Relaxed structures from a DFT study of these cases:
- an O vacancy with added OH near the interface of SiO2 on Si(001) (model 2)
- an O vacancy near the interface of SiO2 on Si(001) (model 2)

They can include metastable forms and reference structures, such as a clean host or a free molecule. Learned potentials proposed many of the starting structures, and made any amorphous part.

A periodic cell (H7O84Si167, charge +1), relaxed in r2SCAN:
258
Lattice="12.1738 0 0 0 12.1738 0 0.0833 -0.0539 29.9199" pbc="T T T"
H 12.103 8.18 0.047
Si 9.046 6.956 0.208
Si 7.012 10.754 0.528
Si 4.08 5.249 0.662
O 7.833 7.947 0.656
Si 0.922 0.413 0.798
O 8.574 5.59 0.937
H 3.513 1.231 1.115
Si 10.039 3.014 1.077
O 3.833 6.799 1.053
Si 11.144 7.76 1.083
O 2.027 11.426 1.135
Si 4.898 1.762 1.207
Si 0.002 4.101 1.206
Si 10.894 11.65 1.24
Si 7.295 8.853 1.931
O 2.964 9.104 1.883
Si 6.133 0.058 2.202
Si 8.712 4.592 2.227
Si 1.114 2.338 2.283
Si 4.717 3.76 2.361
Si 3.516 7.652 2.407
Si 2.494 10.57 2.446
Si 9.903 1.154 2.468
Si 12.033 6.07 2.453
Si 10.975 9.663 2.452
Si 6.716 4.274 3.528
Si 5.566 8.003 3.495
Si 7.912 0.667 3.625
Si 9.013 9.196 3.61
Si 4.337 11.502 3.603
Si 2.936 3.006 3.668
Si 1.772 6.678 3.696
Si 10.254 5.46 3.813
Si 0.614 10.229 3.818
Si 11.629 1.815 3.862
Si 6.109 6.13 4.887
Si 3.657 1.167 4.965
Si 7.289 2.481 4.983
Si 2.37 4.839 5.039
Si 9.619 7.356 5.031
Si 4.917 9.717 5.003
Si 8.473 11.001 5.008
Si 10.952 3.657 5.148
Si 0.029 12.111 5.12
Si 1.198 8.435 5.156
Si 5.465 1.834 6.342
Si 4.268 5.483 6.295
Si 1.876 0.566 6.41
Si 9.092 3.038 6.419
Si 7.837 6.71 6.393
Si 11.477 7.896 6.421
Si 3.08 9.1 6.389
Si 6.681 10.364 6.391
Si 10.313 11.549 6.396
Si 0.597 4.273 6.476
Si 6.075 0.014 7.728
Si 4.858 3.664 7.706
Si 3.658 7.278 7.728
Si 9.717 1.2 7.76
Si 1.226 2.399 7.762
Si 8.481 4.881 7.754
Si 12.122 6.096 7.801
Si 7.262 8.54 7.754
Si 10.915 9.738 7.771
Si 2.465 10.921 7.767
Si 7.895 0.584 9.106
Si 11.564 1.785 9.119
Si 3.04 3.044 9.104
Si 6.666 4.254 9.111
Si 10.302 5.469 9.142
Si 1.811 6.725 9.103
Si 5.443 7.922 9.113
Si 9.086 9.133 9.118
Si 0.597 10.346 9.104
Si 4.274 11.573 9.116
Si 2.413 4.885 10.439
Si 3.642 1.205 10.481
Si 7.258 2.392 10.45
Si 10.925 3.612 10.459
Si 6.083 6.113 10.457
Si 9.707 7.326 10.472
Si 1.201 8.547 10.487
Si 4.874 9.758 10.483
Si 8.511 10.953 10.496
Si 12.167 12.136 10.516
Si 9.092 2.955 11.787
Si 0.583 4.273 11.787
Si 4.251 5.482 11.788
Si 7.895 6.731 11.832
Si 11.523 7.957 11.839
Si 3.021 9.205 11.839
Si 1.826 0.595 11.873
Si 5.452 1.796 11.853
Si 6.693 10.357 11.862
Si 10.343 11.507 11.894
Si 8.462 4.812 13.049
Si 12.07 6.094 13.121
Si 3.701 7.363 13.09
Si 9.692 1.156 13.212
Si 1.225 2.472 13.15
Si 4.853 3.662 13.158
Si 7.391 8.585 13.237
Si 6.017 12.137 13.248
Si 10.955 9.706 13.345
Si 2.448 10.961 13.331
Si 1.78 6.777 14.339
Si 10.215 5.403 14.428
Si 11.572 1.842 14.46
Si 3.045 3.09 14.523
Si 6.701 4.247 14.482
Si 5.517 7.958 14.473
Si 7.854 0.509 14.582
Si 9.165 9.101 14.791
Si 0.568 10.43 14.772
Si 4.254 11.543 14.752
Si 2.466 5.053 15.706
Si 7.349 2.432 15.82
Si 10.937 3.635 15.808
Si 6.285 6.167 15.762
Si 1.539 8.553 15.81
Si 9.345 6.97 15.944
Si 12.141 0.217 16.03
Si 3.635 1.324 15.977
Si 4.919 9.6 16.056
Si 8.494 10.985 16.141
O 7.774 6.579 16.429
Si 0.487 4.73 16.976
Si 4.211 6.048 17
Si 10.075 0.299 17.216
Si 5.545 1.991 17.211
Si 9.281 2.56 17.162
Si 3.341 8.255 17.327
Si 1.749 1.063 17.357
Si 6.767 9.978 17.526
Si 10.983 6.352 17.65
O 5.286 3.343 18.076
H 2.117 -0.003 18.32
O 6.029 0.871 18.281
O 11.526 7.705 18.393
Si 1.388 3.189 18.498
O 8.949 3.21 18.673
Si 4.275 4.454 18.678
H 9.616 4.827 18.656
O 10.578 10.102 18.729
O 10.277 5.508 18.85
O 3.065 8.594 18.9
O 2.851 3.743 18.986
Si 5.987 11.599 18.998
O 9.022 8.075 19.264
Si 7.421 8.428 19.307
Si 10.555 8.616 19.33
Si 10.64 11.622 19.291
O 6.47 7.093 19.44
O 4.492 11.367 19.583
O 0.506 3.027 19.835
O 12.139 11.934 19.838
O 4.924 5.002 20.049
Si 8.878 3.002 20.301
O 6.995 11.569 20.262
Si 3.048 8.357 20.516
O 9.61 11.817 20.53
O 7.952 1.737 20.633
Si 5.529 6.399 20.594
H 7.186 9.171 20.56
O 11.215 8.722 20.789
O 2.393 0.094 20.85
O 10.34 2.655 20.863
O 4.275 7.376 20.932
Si 8.163 0.183 21.036
O 8.275 4.321 21.014
O 1.597 7.814 20.971
Si 3.69 11.302 20.986
Si 0.815 0.028 21.201
Si 11.903 2.77 21.218
O 3.246 9.775 21.242
Si 0.135 7.924 21.678
O 11.715 6.434 21.797
O 0.289 1.401 21.857
O 6.431 5.994 21.877
O 0.632 11.014 22.247
O 4.634 11.738 22.213
O 12.125 3.906 22.308
Si 7.364 4.732 22.308
H 8.059 -0.021 22.479
O 6.516 3.419 22.737
Si 11.964 5.357 22.962
O 0.167 8.664 23.122
Si 12.227 10.233 23.522
O 8.251 5.163 23.591
O 1.149 5.785 23.699
Si 4.622 0.005 23.768
O 4.963 1.573 23.791
O 10.705 10.736 23.756
Si 6.112 2.645 24.104
O 10.792 5.414 24.054
O 3.151 11.889 24.376
Si 9.439 4.792 24.636
O 5.723 11.395 24.634
O 9.625 3.181 24.732
O 7.378 1.876 24.776
O 0.957 10.521 24.839
O 8.215 10.637 24.774
O 5.597 6.349 24.944
O 6.33 8.873 24.947
O 3.235 5.192 24.992
Si 9.738 11.094 25.007
O 5.511 3.74 25.116
O 9.689 0.538 25.203
Si 1.652 5.394 25.172
Si 8.872 1.923 25.417
Si 6.738 10.382 25.353
Si 4.738 5.092 25.499
Si 2.384 10.981 25.466
O 0.957 3.976 25.588
Si 6.038 7.596 25.875
O 3.292 9.702 25.864
O 9.179 5.437 26.095
O 1.29 6.613 26.182
O 10.328 10.183 26.202
O 2.901 2.468 26.533
Si 1.362 2.91 26.749
O 7.361 7.236 26.729
O 0.438 1.554 26.804
O 4.842 7.91 26.914
O 2.151 11.769 26.855
O 8.771 2.23 26.999
O 6.676 10.529 26.983
O 4.713 5.172 27.115
H 3.605 2.631 27.17
Si 8.255 6.015 27.288
Si 3.716 8.998 27.27
O 12.012 8.494 27.479
Si 1.088 7.426 27.572
Si 11.132 9.871 27.556
Si 0.902 0.231 27.653
O 7.285 4.805 27.778
O 12.017 11.201 27.847
O 2.416 8.296 27.922
O 5.398 2.919 28.076
O 1.125 3.69 28.13
O 5.489 0.294 28.249
Si 5.745 4.511 28.153
O 4.402 10.058 28.299
Si 5.818 10.867 28.346
O 9.272 0.154 28.477
Si 8.864 1.723 28.514
O 9.135 6.589 28.526
O 0.907 6.277 28.719
O 9.998 9.788 28.74
Si 5.846 1.674 29.026
O 1.274 0.745 29.15
O 7.441 1.823 29.27
Si 1.292 4.785 29.282
O 9.86 2.649 29.388
O 5.467 5.128 29.612
Si 9.381 11.093 29.561
O 2.859 4.713 29.748

A periodic cell (H7O84Si167, charge -1), relaxed in r2SCAN:
258
Lattice="12.1738 0 0 0 12.1738 0 0.0833 -0.0539 29.9199" pbc="T T T"
H 12.11 8.164 0.044
Si 9.064 6.935 0.207
Si 7.032 10.739 0.543
Si 4.108 5.237 0.666
O 7.851 7.925 0.656
Si 0.938 0.402 0.816
O 8.595 5.556 0.913
H 3.53 1.225 1.101
Si 10.063 3.001 1.085
O 3.863 6.79 1.051
Si 11.16 7.742 1.09
O 2.047 11.413 1.132
Si 4.915 1.751 1.216
Si 0.025 4.086 1.218
Si 10.915 11.634 1.25
Si 7.317 8.831 1.942
O 2.987 9.091 1.874
Si 6.148 0.045 2.215
Si 8.735 4.58 2.228
Si 1.14 2.326 2.295
Si 4.74 3.75 2.368
Si 3.543 7.643 2.411
Si 2.515 10.556 2.449
Si 9.925 1.142 2.473
Si 12.058 6.058 2.461
Si 10.994 9.646 2.458
Si 6.743 4.266 3.531
Si 5.59 7.993 3.501
Si 7.935 0.655 3.632
Si 9.033 9.18 3.617
Si 4.352 11.489 3.614
Si 2.961 2.995 3.682
Si 1.799 6.666 3.703
Si 10.271 5.45 3.814
Si 0.638 10.213 3.824
Si 11.648 1.804 3.871
Si 6.128 6.118 4.891
Si 3.68 1.155 4.979
Si 7.311 2.471 4.984
Si 9.643 7.341 5.039
Si 4.94 9.705 5.013
Si 8.494 10.986 5.014
Si 2.393 4.829 5.053
Si 0.05 12.097 5.129
Si 10.968 3.648 5.154
Si 1.221 8.422 5.168
Si 4.292 5.472 6.312
Si 1.894 0.555 6.421
Si 5.491 1.822 6.35
Si 9.111 3.024 6.428
Si 7.858 6.694 6.398
Si 11.501 7.877 6.435
Si 3.104 9.085 6.403
Si 6.704 10.354 6.403
Si 10.336 11.531 6.406
Si 0.614 4.26 6.485
Si 6.096 0.004 7.742
Si 4.882 3.65 7.717
Si 3.678 7.26 7.746
Si 9.739 1.186 7.77
Si 1.248 2.388 7.772
Si 8.499 4.865 7.767
Si 12.141 6.079 7.82
Si 7.277 8.522 7.765
Si 10.935 9.717 7.782
Si 2.482 10.909 7.773
Si 7.919 0.576 9.12
Si 11.585 1.773 9.128
Si 3.07 3.029 9.111
Si 6.686 4.243 9.129
Si 1.833 6.706 9.123
Si 5.463 7.91 9.131
Si 9.105 9.111 9.127
Si 0.617 10.325 9.113
Si 4.294 11.559 9.122
Si 10.317 5.454 9.16
Si 3.665 1.192 10.492
Si 7.291 2.386 10.47
Si 10.943 3.597 10.474
Si 2.445 4.861 10.453
Si 6.095 6.094 10.482
Si 9.72 7.309 10.494
Si 1.216 8.53 10.508
Si 4.874 9.746 10.494
Si 8.523 10.937 10.494
Si 12.19 12.121 10.514
Si 9.115 2.966 11.826
Si 0.604 4.256 11.791
Si 4.266 5.477 11.82
Si 1.854 0.557 11.878
Si 5.482 1.78 11.862
Si 7.907 6.718 11.861
Si 11.537 7.94 11.855
Si 3.037 9.181 11.86
Si 6.697 10.352 11.855
Si 10.358 11.494 11.873
Si 1.246 2.438 13.126
Si 8.495 4.819 13.117
Si 12.092 6.069 13.133
Si 3.673 7.331 13.138
Si 9.704 1.132 13.21
Si 4.904 3.653 13.171
Si 7.351 8.586 13.241
Si 10.964 9.705 13.335
Si 2.425 10.934 13.345
Si 6.032 12.117 13.262
Si 11.594 1.799 14.44
Si 1.771 6.755 14.377
Si 3.079 3.025 14.487
Si 6.714 4.271 14.54
Si 10.257 5.472 14.496
Si 5.499 7.931 14.502
Si 7.866 0.512 14.6
Si 9.155 9.121 14.732
Si 4.268 11.485 14.746
Si 0.589 10.334 14.764
Si 2.538 4.984 15.652
Si 7.38 2.438 15.845
Si 10.9 3.597 15.756
Si 6.282 6.182 15.831
Si 9.327 7.067 15.938
Si 12.143 0.139 16
Si 3.665 1.27 15.958
Si 1.195 8.368 16.015
Si 4.887 9.556 16.105
Si 8.5 10.968 16.142
O 7.768 6.662 16.495
Si 0.632 4.343 16.834
Si 4.193 6.018 17.02
Si 11.429 7.341 17.011
Si 10.094 0.282 17.224
Si 5.557 1.973 17.199
Si 9.324 2.587 17.176
Si 1.8 0.856 17.338
Si 3.258 8.226 17.281
Si 6.764 9.946 17.526
O 12.164 5.797 17.654
O 5.293 3.309 18.096
H 2.174 11.893 18.218
O 6.019 0.845 18.273
Si 1.461 2.94 18.481
H 12.109 5.8 18.622
O 11.302 7.852 18.569
O 9.139 3.35 18.654
Si 4.246 4.39 18.685
O 3.031 8.531 18.896
O 2.857 3.6 19.026
O 10.063 10.111 19.027
Si 6.033 11.584 18.999
Si 7.241 8.392 19.35
Si 10.538 11.629 19.346
O 6.259 7.082 19.481
O 8.807 7.896 19.504
Si 10.259 8.606 19.534
O 4.546 11.332 19.616
O 0.423 2.998 19.741
O 12.101 11.687 19.834
O 4.84 4.921 20.098
Si 8.901 3.167 20.246
O 7.071 11.653 20.253
O 7.921 1.919 20.515
Si 2.962 8.327 20.496
Si 5.378 6.342 20.639
H 6.946 9.182 20.569
O 9.665 12.133 20.624
O 2.362 0.027 20.802
O 1.458 7.89 20.922
Si 8.15 0.397 21.013
O 10.31 2.855 20.977
O 8.24 4.461 20.972
O 4.087 7.265 21.003
O 11.004 8.682 20.961
Si 3.68 11.256 20.969
Si 11.901 2.757 21.174
O 3.238 9.731 21.233
Si 0.783 12.103 21.154
O 0.217 1.327 21.731
Si 12.216 7.916 21.709
O 11.724 6.375 21.776
O 6.31 5.973 21.923
O 4.584 11.709 22.223
O 0.138 3.861 22.265
Si 7.335 4.764 22.294
O 0.659 10.987 22.291
H 7.986 0.271 22.464
O 6.579 3.392 22.736
Si 12.011 5.288 22.932
O 0.14 8.628 23.169
O 8.238 5.202 23.574
Si 12.231 10.206 23.553
O 1.145 5.793 23.711
Si 4.608 -0.003 23.765
O 4.962 1.565 23.758
O 10.715 10.734 23.776
O 10.803 5.296 23.986
Si 6.114 2.63 24.09
O 3.147 11.898 24.407
Si 9.422 4.776 24.601
O 5.718 11.393 24.629
O 9.559 3.163 24.715
O 7.338 1.842 24.818
O 8.211 10.626 24.762
O 6.32 8.872 24.944
O 0.967 10.49 24.868
O 3.238 5.208 24.993
O 5.606 6.346 24.95
Si 9.731 11.083 25.015
O 5.497 3.738 25.078
O 9.672 0.526 25.215
Si 1.655 5.4 25.18
Si 6.733 10.381 25.348
Si 8.842 1.904 25.432
Si 4.742 5.088 25.493
Si 2.392 10.97 25.487
O 0.972 3.974 25.592
Si 6.049 7.594 25.877
O 3.313 9.698 25.875
O 9.203 5.447 26.061
O 1.292 6.616 26.19
O 10.314 10.166 26.209
O 2.923 2.476 26.527
O 7.386 7.239 26.71
O 0.462 1.551 26.806
Si 1.383 2.91 26.756
O 4.859 7.901 26.927
O 2.16 11.755 26.877
O 8.78 2.222 27.01
O 6.682 10.524 26.977
O 4.722 5.15 27.108
H 3.624 2.618 27.174
Si 8.278 6.013 27.268
Si 3.736 8.994 27.283
O 12.025 8.496 27.482
Si 1.098 7.424 27.586
Si 11.131 9.867 27.562
Si 0.908 0.227 27.666
O 7.297 4.803 27.739
O 12.011 11.204 27.829
O 2.43 8.293 27.927
O 5.428 2.906 28.07
O 1.147 3.691 28.132
Si 5.764 4.499 28.146
O 5.519 0.288 28.25
O 4.423 10.054 28.307
Si 5.846 10.86 28.359
O 9.28 0.141 28.483
Si 8.883 1.712 28.528
O 9.15 6.577 28.513
O 0.923 6.269 28.723
O 10.006 9.78 28.746
Si 5.867 1.667 29.039
O 1.276 0.736 29.159
O 7.462 1.826 29.282
Si 1.312 4.777 29.299
O 9.89 2.636 29.386
O 5.491 5.119 29.601
Si 9.394 11.086 29.58
O 2.887 4.714 29.737

A periodic cell (H7O84Si167, net moment 1 μB), relaxed in r2SCAN:
258
Lattice="12.1738 0 0 0 12.1738 0 0.0833 -0.0539 29.9199" pbc="T T T"
H 12.119 8.173 0.05
Si 9.065 6.942 0.202
Si 7.028 10.741 0.537
Si 4.108 5.242 0.662
O 7.849 7.927 0.655
Si 0.935 0.403 0.811
O 8.601 5.567 0.92
H 3.528 1.225 1.108
Si 10.06 3.002 1.086
O 3.864 6.793 1.052
Si 11.162 7.748 1.086
O 2.044 11.416 1.136
Si 4.913 1.754 1.213
Si 0.023 4.09 1.214
Si 10.909 11.638 1.252
Si 7.315 8.835 1.935
O 2.984 9.093 1.879
Si 6.145 0.047 2.209
Si 8.732 4.585 2.227
Si 1.133 2.328 2.294
Si 4.737 3.752 2.364
Si 3.539 7.644 2.409
Si 2.511 10.558 2.449
Si 9.92 1.143 2.476
Si 12.053 6.061 2.459
Si 10.992 9.649 2.459
Si 6.738 4.266 3.53
Si 5.586 7.994 3.502
Si 7.928 0.655 3.631
Si 9.03 9.182 3.616
Si 4.35 11.49 3.611
Si 2.957 2.998 3.676
Si 1.794 6.669 3.7
Si 10.271 5.451 3.817
Si 0.634 10.216 3.824
Si 11.645 1.805 3.871
Si 6.128 6.119 4.893
Si 3.676 1.157 4.974
Si 7.307 2.47 4.987
Si 2.389 4.831 5.048
Si 9.636 7.342 5.04
Si 4.936 9.707 5.013
Si 8.489 10.987 5.014
Si 0.046 12.099 5.127
Si 10.968 3.648 5.155
Si 1.219 8.422 5.164
Si 5.486 1.822 6.349
Si 4.289 5.472 6.307
Si 1.892 0.556 6.417
Si 9.108 3.026 6.426
Si 7.853 6.696 6.403
Si 11.497 7.88 6.43
Si 3.1 9.085 6.4
Si 6.701 10.353 6.403
Si 10.331 11.533 6.402
Si 0.614 4.263 6.483
Si 6.094 0.005 7.74
Si 4.881 3.651 7.715
Si 3.677 7.263 7.744
Si 9.735 1.186 7.765
Si 1.246 2.391 7.77
Si 8.496 4.866 7.765
Si 12.137 6.081 7.816
Si 7.275 8.524 7.767
Si 10.931 9.72 7.779
Si 2.481 10.91 7.773
Si 7.918 0.576 9.117
Si 11.581 1.773 9.123
Si 3.065 3.03 9.112
Si 6.684 4.243 9.128
Si 1.829 6.707 9.119
Si 5.461 7.908 9.133
Si 9.103 9.112 9.126
Si 0.615 10.325 9.11
Si 4.291 11.56 9.121
Si 10.315 5.454 9.156
Si 3.664 1.194 10.489
Si 7.289 2.385 10.471
Si 10.941 3.595 10.469
Si 2.438 4.865 10.454
Si 6.095 6.092 10.482
Si 9.718 7.308 10.492
Si 1.216 8.53 10.502
Si 4.871 9.747 10.495
Si 8.523 10.936 10.496
Si 12.189 12.123 10.511
Si 9.114 2.963 11.825
Si 0.598 4.254 11.792
Si 4.263 5.477 11.817
Si 1.855 0.557 11.873
Si 5.48 1.779 11.862
Si 7.907 6.717 11.86
Si 11.536 7.934 11.851
Si 3.033 9.183 11.859
Si 6.697 10.351 11.855
Si 10.361 11.491 11.876
Si 1.245 2.437 13.129
Si 8.495 4.819 13.116
Si 12.094 6.069 13.136
Si 3.668 7.334 13.136
Si 9.707 1.129 13.209
Si 4.899 3.647 13.166
Si 7.351 8.582 13.238
Si 10.966 9.702 13.333
Si 2.426 10.936 13.348
Si 6.032 12.117 13.263
Si 11.597 1.796 14.444
Si 1.773 6.754 14.377
Si 3.077 3.022 14.49
Si 6.717 4.259 14.53
Si 10.254 5.472 14.501
Si 5.495 7.936 14.5
Si 7.87 0.506 14.597
Si 9.147 9.119 14.731
Si 4.269 11.486 14.75
Si 0.593 10.334 14.764
Si 2.54 4.985 15.654
Si 7.388 2.433 15.847
Si 10.92 3.602 15.758
Si 6.275 6.175 15.819
Si 12.145 0.138 16.007
Si 3.667 1.27 15.962
Si 9.32 7.069 15.951
Si 1.203 8.368 16.01
Si 4.887 9.557 16.111
Si 8.499 10.967 16.147
O 7.754 6.651 16.482
Si 0.648 4.34 16.854
Si 4.186 6.018 17.028
Si 11.435 7.343 17.006
Si 10.097 0.276 17.232
Si 5.564 1.969 17.202
Si 9.334 2.591 17.183
Si 1.804 0.847 17.346
Si 3.253 8.233 17.289
Si 6.768 9.943 17.532
O 12.166 5.795 17.657
O 5.308 3.315 18.084
H 2.178 11.876 18.213
O 6.02 0.837 18.269
Si 1.472 2.928 18.497
H 12.15 5.822 18.626
O 11.32 7.875 18.554
O 9.145 3.357 18.652
Si 4.256 4.384 18.69
O 3.032 8.536 18.899
O 2.875 3.582 19.027
O 10.044 10.11 19.039
Si 6.032 11.58 19.007
Si 7.258 8.381 19.35
Si 10.53 11.623 19.36
O 6.26 7.084 19.477
O 8.821 7.872 19.479
Si 10.264 8.601 19.53
O 4.544 11.328 19.616
O 0.434 2.991 19.751
O 12.096 11.683 19.833
O 4.851 4.918 20.096
Si 8.904 3.17 20.246
O 7.071 11.653 20.256
O 7.921 1.92 20.497
Si 2.963 8.326 20.502
O 9.661 -0.038 20.634
Si 5.383 6.342 20.641
H 6.982 9.178 20.568
O 2.357 0.019 20.794
O 1.459 7.888 20.921
Si 8.145 0.405 21.017
O 10.314 2.848 20.968
O 8.245 4.461 20.973
O 4.089 7.261 20.998
O 11.005 8.67 20.956
Si 3.678 11.255 20.973
Si 11.902 2.75 21.183
O 3.244 9.728 21.239
Si 0.78 12.094 21.156
O 0.214 1.317 21.734
Si 12.217 7.908 21.711
O 11.731 6.365 21.771
O 6.317 5.974 21.922
O 4.582 11.717 22.221
O 0.136 3.852 22.273
Si 7.339 4.765 22.299
O 0.657 10.975 22.287
H 7.975 0.291 22.468
O 6.583 3.393 22.737
Si 12.013 5.284 22.935
O 0.135 8.621 23.169
O 8.241 5.205 23.576
Si 12.229 10.199 23.554
O 1.149 5.79 23.71
Si 4.606 0.001 23.766
O 4.963 1.569 23.76
O 10.714 10.731 23.777
O 10.806 5.3 23.987
Si 6.117 2.631 24.092
O 3.144 11.898 24.405
Si 9.425 4.778 24.603
O 5.715 11.394 24.627
O 9.562 3.165 24.715
O 7.34 1.843 24.821
O 8.21 10.631 24.762
O 5.608 6.349 24.949
O 6.323 8.874 24.945
O 0.967 10.485 24.867
O 3.239 5.208 24.997
Si 9.731 11.085 25.015
O 5.5 3.74 25.08
O 9.675 0.528 25.216
Si 1.656 5.399 25.181
Si 6.732 10.384 25.346
Si 8.845 1.906 25.431
Si 4.745 5.091 25.492
Si 2.391 10.969 25.485
O 0.973 3.974 25.594
Si 6.05 7.596 25.876
O 3.315 9.699 25.875
O 9.206 5.448 26.063
O 1.29 6.615 26.189
O 10.313 10.17 26.213
O 2.919 2.463 26.533
O 7.386 7.24 26.713
O 0.457 1.551 26.807
Si 1.381 2.907 26.755
O 4.86 7.902 26.927
O 2.156 11.753 26.875
O 8.783 2.225 27.011
O 6.68 10.529 26.977
O 4.725 5.154 27.109
H 3.624 2.631 27.168
Si 8.28 6.015 27.266
Si 3.734 8.992 27.281
O 12.023 8.496 27.485
Si 1.097 7.425 27.583
Si 11.131 9.867 27.563
Si 0.906 0.226 27.664
O 7.302 4.805 27.745
O 12.009 11.204 27.839
O 2.429 8.292 27.926
O 5.428 2.91 28.071
O 1.149 3.689 28.134
Si 5.768 4.503 28.144
O 5.51 0.289 28.255
O 4.419 10.053 28.309
Si 5.838 10.861 28.353
O 9.281 0.144 28.486
Si 8.88 1.714 28.527
O 9.153 6.579 28.513
O 0.921 6.272 28.724
O 10.006 9.78 28.75
Si 5.865 1.669 29.034
O 1.275 0.737 29.159
O 7.459 1.821 29.283
Si 1.312 4.78 29.293
O 9.882 2.639 29.393
O 5.492 5.121 29.602
Si 9.393 11.086 29.576
O 2.884 4.715 29.744
